Simulation summary

Formula; Case; Functional; Remark; (+3/+2) charge transition level above the VBM of amorphous HfO2 [eV]
an O vacancy with added H near the interface of amorphous HfO2 on amorphous SiO2; 2.7 Å into the amorphous HfO2 from interface 1; DFT-r2SCAN; "one site in one model; a metastable level in HSE06; the passivant doesn't stay bonded at the defect; a nearby site is lower; a lower state of another sort isn't counted; the same calculation in HSE06 missed its lab check"; 3.17